- Ge-I, substitutional gallium impurity next to a hydrogen interstitial, at the measured lattice, charge 0, Cs but nearly C3v symmetry, local vibrational mode: the highest of 3, mainly a stretch of Ge-H: r2SCAN (remark: rough, as the stretch pulls hard on its neighbours) harmonic frequency 2137 cm^-1, ω<sub>harm</sub> (64-site cell, 1 k-point) 2069 cm^-1, ω<sub>harm</sub> (defect H → D) 1517 cm^-1
- In-Ga-Zn oxide (amorphous, 1:3:6 metal atomic ratio), O atom (bonded to 1 Ga and 2 Zn at 1.83 to 1.96 Å), melt-quench model no. 6, without defects: LAK on r2SCAN geometries (remark: such values missed their lab check; a learned potential made the glass) ¹⁷O C_Q 3.13 MHz
- (101) surface of α-cristobalite SiO<sub>2</sub> with 4.9 Q³ silanols/nm², band of the O-H stretch of weakly hydrogen-bonded OH bonded to Si (the higher in wavenumber of 2 such; 2 modes per cell) at the reacting site before the step O-SiMe3* + AlMe3 → O-AlMe2* + SiMe4 (earlier: SiMe3(NMe2) binds at O-H and loses NMe2 as HNMe2), 1.6 nm² surface cell: PBEsol (remark: not checked against measurements; rough, from few k-points) in-plane IR intensity per cell (x + y) 880 km/mol
- beta-Si<sub>3</sub>N<sub>4</sub>, carbon incorporated on the silicon sublattice next to titanium incorporated on the silicon sublattice, net magnetization 1 μB (q = -1), 0 μB (q = -2), metastable geometry for q = -2: HSE06 (remark: it has rearranged away from the named sites; a lower electronic state was found; such energies were too low in their lab check) vertical optical ionization energy, electron to the conduction band, initial charge state -2 3.21 eV, vertical photoluminescence energy for hole capture at charge -2 2.56 eV
- arsenic occupying an indium lattice site near the interface of HfO<sub>2</sub> on In-terminated InAs(001), 0.1 Å into the amorphous HfO2 from interface 2, the lower cation-terminated (001) face of InAs against HfO2, at a site bonded to 2 As + 3 O, Fermi level at the VBM of InAs, against grey As and tetragonal In: HSE06 (remark: one site in one model; includes a wider rearrangement of the stack; a hybrid's energy for a metal is a doubtful reference; not checked against measurements) E<sub>form</sub>(q = 0) 0.58 eV
- BeCu (#221), (112)[-1-11] shear loading, all other σ<sub>ij</sub> = 0: r2SCAN (remark: the structure may change to another form before the highest stress) true shear stress at a shear strain of 24.5% 4.25 GPa, true shear stress at a shear strain of 26.2% 4.30 GPa, true shear stress at a shear strain of 28% 4.53 GPa, true shear stress at a shear strain of 28.6% 4.61 GPa, true shear stress at a shear strain of 29.2% 4.63 GPa, true shear stress at a shear strain of 30.3% 4.56 GPa
- InP (#216), phosphorus vacancy at the full screw dislocation, Burgers vector 1/2⟨110⟩, line along ⟨110⟩, core structure: glide set, reconstructed with a double period, one defect per 16.7 Å of line: HSE06 on r2SCAN geometries (remark: the same calculation in r2SCAN missed its lab check in Si; may include the metastable core's own relaxation) binding energy to the dislocation (positive = attractive) at a Fermi level 0.55 eV above the VBM 1.61 eV, binding energy to the dislocation (positive = attractive) at a Fermi level 1.25 eV above the VBM 1.88 eV
- (-201)-oriented freestanding β-Ga<sub>2</sub>O<sub>3</sub> (C2/m) film 6 cation layers thick, 2 Cl for each of 1 O removed from each face per 45 Å² cell, 2×1, Miller indices referred to a 12.2 × 3.0 × 5.8 Å cell: PBEsol on r2SCAN+rVV10 geometries (remark: not checked against measurements) E<sub>surf</sub> (mean of both faces, relative to the crystal and free HCl and H2O at 0 K) 0.35 J m-2, energy relative to the bulk β (C2/m) phase and free HCl and H2O at 0 K 82.9 meV per cation, reaction energy relative to the bare film per O replaced by 2 Cl, consuming HCl and releasing H<sub>2</sub>O (negative if favorable) -1.565 eV, magnitude of the vacuum-level step across the film 0.00 eV